First-principles data

Compound, Space group, Method, Computed min. direct gap (incl. SOC) [eV]
LiAgIn2I4, P2/m, r²SCAN+rVV10, 1.77
K4Bi2O5, P-1, r²SCAN, 3.06
K2CdHfSe4, P2/m, r²SCAN+rVV10, 1.11
AuInO2, P6_3/mmc, r²SCAN, 1.18